First-principles data

## monoclinic SrY2F8 (C2)
r2SCAN results
atomic volume: 12.9 Å³ per atom

## orthorhombic Ru6Ta3Mo3Ni4 (Fmm2)
MACE-MPA-0 (machine-learned potential) results
atomic volume: 14.1 Å³ per atom